First-principles data

When Zr₃Ti₃GeSi₂ (P31m) is calculated with HSE06, the density of states within about 0.4 eV of the Fermi level is 0.482 states/eV per atom.

When Cr at the Mo position in Ti₂MoSi₂ (P4/mbm) (site fraction 1/6) is calculated with r2SCAN, the density of states within about 0.4 eV of the Fermi level is 0.471 states/eV per atom.

We ran HSE06 on neutral interstitial Sb in ordered InP₀.₂₅Sb₀.₇₅ (R3m) (32-site supercell) (remark: doubtful: a label or description may not fit the structure that was computed) and found that its density of states within about 0.4 eV of the Fermi level is 0.095 states/eV per atom.

We ran HSE06 on P substituting for As (next to 4 Y and 2 Zr) in Y3ZrAs4 (Cmmm) (1 in 16) and found that its density of states within about 0.4 eV of the Fermi level is 0.211 states/eV per atom.

When marcasite-type RuN₂ is calculated with WC, the density of states within about 0.4 eV of the Fermi level is 0.524 states/eV per atom.

We ran rMS-RPBEl on Si at the As position in Ta₄C₂SbAs (P6̄m2) (site fraction 1/4) and found that its density of states within about 0.4 eV of the Fermi level is 0.365 states/eV per atom.

When Pb at the Al position in Fr₂AlSb₂ (C2/c) (site fraction 1/6) is calculated with HISS (remark: doubtful: the average over energy may be far from the value at the Fermi level itself, and can even change the other way), the density of states within about 0.4 eV of the Fermi level is 0.649 states/eV per atom.

When Hf4TiCN4 (I4/m) is calculated with HSE06, the density of states within about 0.4 eV of the Fermi level is 0.276 states/eV per atom.

When rock-salt TiC (Fm3̄m) is calculated with WC, the density of states within about 0.4 eV of the Fermi level is 0.162 states/eV per atom.

We ran r²SCAN+D3(BJ) on Lu at the Zr position in 1T-ZrTe₂ (site fraction 1/9) and found that its density of states within about 0.4 eV of the Fermi level is 0.210 states/eV per atom.

We ran HSE06+D3(BJ) on P at the Se position (3-fold site) in In₃Se₄ (R3̄m) (site fraction 1/16) and found that its density of states within about 0.4 eV of the Fermi level is 0.112 states/eV per atom.

We ran OFR2 on Sn at the Ga position in RuPdGaAl (F4̄3m) (site fraction 1/8) and found that its density of states within about 0.4 eV of the Fermi level is 0.412 states/eV per atom.

We ran r2SCAN on YCu₃P₂ (P3̄m1) and found that its density of states within about 0.4 eV of the Fermi level is 0.084 states/eV per atom.

When a neutral In vacancy in CuInSn2 (P4/mmm) (32-atom cell) is calculated with HSEsol, the density of states within about 0.4 eV of the Fermi level is 0.339 states/eV per atom.

When CrNi₇ (P4/mmm) is calculated with r2SCAN, the density of states within about 0.4 eV of the Fermi level is 1.318 states/eV per atom, the spin polarisation near the Fermi level is -20.28 % and the largest spin moment on one atom is 2.336 μB.

We ran r2SCAN on SnCd₃TeSe₃ (Fmm2) and found that its density of states within about 0.4 eV of the Fermi level is 0.145 states/eV per atom.